DFT results

In3AsSb2 [Imm2], (010) surface, 20.3 Å film | PBE+D4 (remark: doubtful: it includes the strain energy of another functional's geometry) | surface energy γ: 0.55 J m-2
NaNCO [R3m], (11-20) surface, 8.6 Å film | GGA-PBEsol (remark: doubtful: it includes the strain energy of another functional's geometry) | surface energy γ: 0.22 J m-2